cubic W [No. 229], [100] tensile test at a constant confining pressure of 4 GPa, other stresses relaxed, stress and strain measured from the hydrostatically compressed state
functional: DFT-r2SCAN
effective elastic modulus of the slowest sound wave at tensile strain ε = 12.5%: 32.2 GPa

hexagonal TaN [No. 187], WC-type, uniaxial compression along [2-1-10], other stress components relaxed
functional: DFT-r2SCAN
remark: past the first instability in r2SCAN
lowest elastic wave modulus when strained 22% in compression: -26.9 GPa
lowest elastic wave modulus when strained 22.8% in compression: -46.2 GPa

monoclinic Ga2O3 [No. 12], β-Ga2O3 prototype, lattice parameters b < c < a, monoclinic angle β = 104°, equal biaxial tensile strains in (100), σ_⊥ = 0
functional: DFT-r2SCAN
lowest Christoffel eigenvalue ρv² over all propagation directions (4% biaxial strain): 42.3 GPa
lowest Christoffel eigenvalue ρv² over all propagation directions (6% biaxial strain): 27.6 GPa

Si [Fd-3m], in compression along [111], other stresses relaxed
functional: DFT-r2SCAN
lowest elastic wave modulus when strained 18% in compression: 13.5 GPa

cubic Rh [No. 225], [111] tensile test at a constant confining pressure of 8 GPa, other stresses relaxed, stress and strain measured from the hydrostatically compressed state
functional: DFT-r2SCAN
remark: run without spin, though a magnetic state lies lower at the highest stress
effective elastic modulus of the slowest sound wave at tensile strain ε = 5%: 101.0 GPa
effective elastic modulus of the slowest sound wave at tensile strain ε = 7.5%: 78.0 GPa

cubic InP [No. 216], [111] tensile test at a constant confining pressure of 8 GPa, other stresses relaxed, stress and strain measured from the hydrostatically compressed state
functional: DFT-r2SCAN
effective elastic modulus of the slowest sound wave at tensile strain ε = 20%: 6.9 GPa

cubic Ta [No. 229], sheared along [1-10] on (110), cell otherwise free to relax
functional: DFT-r2SCAN
minimum eigenvalue of the acoustic tensor at 9.6% shear strain: 24.6 GPa

rhombohedral LiNbO3 [No. 161], LiNbO3-type, uniaxial compression along [2-1-10], other stress components relaxed
functional: DFT-r2SCAN
lowest elastic wave modulus when strained 14% in compression: 2.5 GPa

tetragonal MoSi2 [No. 139], C11b structure, uniaxial compression along [100], all other stress components relaxed
functional: DFT-r2SCAN
lowest elastic wave modulus when strained 8% in compression: 145.6 GPa
lowest elastic wave modulus when strained 10% in compression: 123.7 GPa

cubic Al3Sc [No. 221], L12-ordered, fully relaxed [110] tensile test
functional: DFT-r2SCAN
effective elastic modulus of the slowest sound wave at tensile strain ε = 15%: 9.7 GPa

cubic ZrN [No. 225], [100] tensile deformation with full transverse and shear relaxation
functional: DFT-r2SCAN
remark: past the first instability in r2SCAN
effective elastic modulus of the slowest sound wave at tensile strain ε = 10%: 69.2 GPa

rhombohedral LiTaO3 [No. 161], LiNbO3-type, (11-20)[1-100] shear, other stress components relaxed
functional: DFT-r2SCAN
minimum eigenvalue of the acoustic tensor at 10.5% shear strain: 51.7 GPa
minimum eigenvalue of the acoustic tensor at 14% shear strain: 30.9 GPa

rhombohedral Al2O3 [No. 167], corundum prototype, [2-1-13] tensile test, uniaxial stress state
functional: DFT-r2SCAN
effective elastic modulus of the slowest sound wave at tensile strain ε = 8.8%: 31.9 GPa

hexagonal AlN [No. 186], wurtzite, uniaxial strain perpendicular to the (11-20) plane, in-plane lattice parameters fixed
functional: DFT-r2SCAN
effective elastic modulus of the slowest sound wave at tensile strain ε = 15%: 76.9 GPa
effective elastic modulus of the slowest sound wave at tensile strain ε = 21%: 51.5 GPa

hexagonal ZrB2 [No. 191], AlB2-type, (11-22)[11-2-3] shear, other stress components relaxed
functional: DFT-r2SCAN
minimum eigenvalue of the acoustic tensor at 14% shear strain: 114.8 GPa
minimum eigenvalue of the acoustic tensor at 17.5% shear strain: 19.8 GPa

cubic Al [No. 225], uniaxial deformation normal to the (110) planes, Poisson effect suppressed
functional: DFT-r2SCAN
effective elastic modulus of the slowest sound wave at tensile strain ε = 12%: 6.1 GPa
effective elastic modulus of the slowest sound wave at tensile strain ε = 15%: 2.6 GPa